Simulation summary

- scandium nickel phosphide Sc3Ni4P4 in C2/m, No. 12, neutral missing P atom (v_P) (9-fold site), 33 atoms per supercell, pure elements as reference: GGA-PBEsol energy of formation 3.25 eV
- In3Se2S in C2/m, neutral Se-on-S antisite, 36-atom cell, from the pure elements: mBEEF (remark: doubtful: it includes the strain energy of another functional's geometry) energy of formation 0.19 eV
- Sr-Cu compound Sr5Cu3 in Fmmm, No. 69, neutral missing Cu atom (v_Cu) (9-fold site), Cu-rich limit, 32-atom supercell: r2SCAN+SOC (remark: doubtful: it includes the strain energy of another functional's geometry) energy of formation 0.54 eV
- ordered In0.2Al0.8P0.8As0.2 in Imm2, No. 44, neutral antisite In on the Al sublattice (In_Al) (site 3 of 4), 30 atoms per supercell, pure elements as reference: r2SCAN+D3(BJ) energy of formation 0.73 eV
- hcp Rh in P63/mmc, neutral Rh interstitial, 36-atom cell, from the pure elements: BEEF-vdW (remark: doubtful: it includes the strain energy of another functional's geometry) energy of formation 9.01 eV
- Zr2TiPd2Ni2As4 in P1, neutral As-on-Ni antisite (site 1 of 2), 33-atom cell, from the pure elements: MACE-MPA-0 (machine-learned potential) energy of formation 2.42 eV
- wolframite-type iron vanadate in P2/c, No. 13, neutral antisite vanadium on the Fe sublattice, 24 atoms per supercell, pure elements as reference: r²SCAN (remark: not the ground state) energy of formation -2.75 eV
- Mg-Rh-Al compound Mg2Rh2Al in P4/mbm, No. 127, neutral antisite Rh on the Al sublattice (Rh_Al), 40 atoms per supercell, pure elements as reference: PET-OMAD-S (machine-learned potential) energy of formation 2.27 eV
- AlB2P3 in Pmm2, No. 25, neutral missing P atom (v_P) (next to 4 B), 48 atoms per supercell, pure elements as reference: rSCAN (remark: doubtful: it includes the strain energy of another functional's geometry) energy of formation 5.06 eV
- HfZrS2Se2 in P21/m, neutral Se-on-Hf antisite, 24-atom cell, from the pure elements: LAK (remark: doubtful: it includes the strain energy of another functional's geometry) energy of formation 6.16 eV
- AuAsTe in P-1, No. 2, neutral As self-interstitial (As_i), 30 atoms per supercell, pure elements as reference: r²SCAN (remark: doubtful: it includes the strain energy of another functional's geometry) energy of formation 1.34 eV
- manganese indium tin oxide MnIn2SnO6 in R-3, No. 148, neutral interstitial Cu (Cu_i), 30 atoms per supercell, pure elements as reference: HSE (remark: not the ground state; doubtful: it includes the strain energy of another functional's geometry) energy of formation 2.55 eV
- ordered W0.5Mo0.5Ge2 in Cmmm, No. 65, neutral missing Mo atom (v_Mo), 36 atoms per supercell, pure elements as reference: HSE (remark: doubtful: it includes the strain energy of another functional's geometry) energy of formation 2.39 eV
- Hf-Pd-Ga compound HfPd3Ga2 in P-3m1, No. 164, neutral missing Ga atom (v_Ga) (next to 6 Hf and 8 Pd), 36 atoms per supercell, pure elements as reference: rMS-RPBEl (remark: doubtful: it includes the strain energy of another functional's geometry) energy of formation 2.25 eV
- Ga3AsSb2 in Pmm2, No. 25, neutral missing Sb atom (v_Sb) (site 2 of 3), 24 atoms per supercell, pure elements as reference: HSE (remark: doubtful: it includes the strain energy of another functional's geometry) energy of formation 3.09 eV
- In2GaN3 in R3, neutral Ga vacancy (site 1 of 2), 24-atom cell, from the pure elements: r2SCAN-L (remark: doubtful: it includes the strain energy of another functional's geometry) energy of formation 6.91 eV